According to hybrid DFT (HSE06), Cu2SnS3 (Fdd2) has a calculated minimum direct band gap of 0.53 eV, a bandgap calculated with spin–orbit coupling (SOC) of 0.52 eV and a calculated direct band gap with SOC of 0.52 eV.
According to hybrid DFT (HSE06), Tl2PmSmSe4 (P2/m) (remark: 4f levels left out) has a calculated minimum direct band gap of 1.75 eV, a bandgap calculated with spin–orbit coupling (SOC) of 1.60 eV and a calculated direct band gap with SOC of 1.71 eV.
At the GW (G₀W₀@r2SCAN) level, Sr2TaN3 (C2/c) shows a calculated minimum direct band gap of 3.85 eV, a quasiparticle weight at the valence band maximum of 0.76, a QP weight at the CBM of 0.80, a bandgap calculated with spin–orbit coupling (SOC) of 3.79 eV and a calculated direct band gap with SOC of 3.83 eV.
At the r2SCAN+rVV10 level, ZrGeSeS3 (Cmc2_1) shows a calculated minimum direct band gap of 0.91 eV.
According to hybrid DFT (HSE06), C16H8Ag2F6N2O4 (C2/c) has a calculated minimum direct band gap of 2.40 eV and a bandgap calculated with spin–orbit coupling (SOC) of 2.36 eV.
According to hybrid DFT (HSE06), ordered Cs1.5Na0.5Re3C3N3Se4 (Pmn2_1) has a calculated minimum direct band gap of 2.80 eV, a bandgap calculated with spin–orbit coupling (SOC) of 2.61 eV and a calculated direct band gap with SOC of 2.62 eV.
According to hybrid DFT (HSE06), Rb3YPu2S6 (C2/m) has a calculated minimum direct band gap of 2.68 eV.
According to hybrid DFT (HSE06), piemontite (Ca2MnAl2Si3O12(OH)) has a calculated minimum direct band gap of 3.49 eV.
According to hybrid DFT (HSE06), Sr2CrMoO6 (P2_1/c) has a calculated minimum direct band gap of 0.93 eV.
At the hybrid DFT (HSE06) level, PtSi3As2 (P1) shows a calculated minimum direct band gap of 1.25 eV, a bandgap calculated with spin–orbit coupling (SOC) of 0.76 eV and a calculated direct band gap with SOC of 1.25 eV.
At the hybrid DFT (HSE06) level, FrCuZrS3 (Cmcm) shows a calculated minimum direct band gap of 1.52 eV, a bandgap calculated with spin–orbit coupling (SOC) of 1.52 eV and a calculated direct band gap with SOC of 1.52 eV.
According to hybrid DFT (HSE06), RbPbVO5 (C2/c) has a calculated minimum direct band gap of 2.54 eV, a bandgap calculated with spin–orbit coupling (SOC) of 2.49 eV and a calculated direct band gap with SOC of 2.56 eV.
At the hybrid DFT (HSE06) level, Fe3CrSb2(PO4)6 (R3) shows a calculated minimum direct band gap of 3.56 eV and a bandgap calculated with spin–orbit coupling (SOC) of 3.52 eV.
At the hybrid DFT (HSE06) level, C18H8N4O2 (C2/m) shows a calculated minimum direct band gap of 2.79 eV and a bandgap calculated with spin–orbit coupling (SOC) of 2.79 eV.
According to r2SCAN+rVV10, Cs2NaPbBr5 (Cmc2_1) has a calculated minimum direct band gap of 3.42 eV and a bandgap calculated with spin–orbit coupling (SOC) of 2.82 eV.
According to hybrid DFT (HSE06), K3AcPu2S6 (C2/m) has a calculated minimum direct band gap of 2.54 eV.
At the hybrid DFT (HSE06) level, KAgSc2Br8 (P2/m) shows a calculated minimum direct band gap of 3.30 eV and a bandgap calculated with spin–orbit coupling (SOC) of 3.15 eV.
According to hybrid DFT (HSE06), BaBeBr4 (Pnna) has a calculated minimum direct band gap of 5.78 eV and a bandgap calculated with spin–orbit coupling (SOC) of 5.73 eV.
At the hybrid DFT (HSE06) level, HfS2I2 (C2/m) shows a calculated minimum direct band gap of 2.43 eV, a bandgap calculated with spin–orbit coupling (SOC) of 2.18 eV and a calculated direct band gap with SOC of 2.28 eV.
At the hybrid DFT (HSE06) level, TaNiGa (F-43m) shows a calculated minimum direct band gap of 0.46 eV, a bandgap calculated with spin–orbit coupling (SOC) of 0.28 eV and a calculated direct band gap with SOC of 0.28 eV.
At the hybrid DFT (HSE06) level, La3AlTiSe7 (P6_3) shows a calculated minimum direct band gap of 1.34 eV.
According to hybrid DFT (HSE06), C34H22N2S6 (P-1) has a calculated minimum direct band gap of 1.09 eV and a bandgap calculated with spin–orbit coupling (SOC) of 0.92 eV.
At the hybrid DFT (HSE06) level, CdI2-type VI2 (P-3m1) shows a calculated minimum direct band gap of 3.80 eV and a bandgap calculated with spin–orbit coupling (SOC) of 3.67 eV.
According to hybrid DFT (HSE06), FrAt2 (C2/m) has a calculated minimum direct band gap of 1.43 eV, a bandgap calculated with spin–orbit coupling (SOC) of 1.14 eV and a calculated direct band gap with SOC of 1.14 eV.
At the hybrid DFT (HSE06) level, C6H9NO4 (P2_12_12_1) shows a calculated minimum direct band gap of 6.18 eV and a bandgap calculated with spin–orbit coupling (SOC) of 6.10 eV.
According to r2SCAN+U, LiCuMn2O6 (Cm) has a calculated minimum direct band gap of 1.01 eV.
At the hybrid DFT (HSE06) level, Pu2TeF4 (R-3m) shows a calculated minimum direct band gap of 1.36 eV.
At the r2SCAN+U level, Li5Mn3Cr2O10 (P-1) shows a calculated minimum direct band gap of 1.47 eV.
According to hybrid DFT (HSE06), C10H6Cl6CuN2 (C2/c) has a calculated minimum direct band gap of 3.23 eV.
According to hybrid DFT (HSE06), CsCr2ThO8 (P-1) has a calculated minimum direct band gap of 2.00 eV and a bandgap calculated with spin–orbit coupling (SOC) of 1.96 eV.
At the hybrid DFT (HSE06) level, Ho3CuSnS7 (P6_3) (remark: 4f levels left out) shows a calculated minimum direct band gap of 2.51 eV, a bandgap calculated with spin–orbit coupling (SOC) of 2.50 eV and a calculated direct band gap with SOC of 2.50 eV.
According to hybrid DFT (HSE06), HgInSCl (R3m) has a calculated minimum direct band gap of 1.92 eV, a bandgap calculated with spin–orbit coupling (SOC) of 1.51 eV and a calculated direct band gap with SOC of 1.92 eV.